DFT results

SevenNet-0+D3(BJ) (machine-learned potential) run on TiSnPtS6 (space group No. 146), -1.2% (0001) biaxial strain (remark: doubtful: it relaxed to a cell whose proportions differ from the given one's by over 8%) finished: volume = 18.8 Å³/atom
PET-OMat-S (machine-learned potential) run on Mo4W (space group P-1) finished: volume = 15.9 Å³/atom
DFT (PBEsol) run on Au3Cu5 (space group No. 65) finished: volume = 13.6 Å³/atom
r2SCAN+SOC run on BeCu2GeTe4 (space group No. 121) finished: volume = 25.7 Å³/atom
MACE-MPA-0 (machine-learned potential) run on Ti2WPd (space group No. 123) finished: volume = 15.9 Å³/atom
r2SCAN+D3(BJ) run on VSTe (space group No. 156) finished: volume = 22.4 Å³/atom
rVV10 run on Zr2SiGeO8 (space group No. 119) finished: volume = 11.7 Å³/atom
r2SCAN+D3(BJ)-ATM run on VTiSiC3 (space group No. 156), 1.5 GPa finished: volume = 11.4 Å³/atom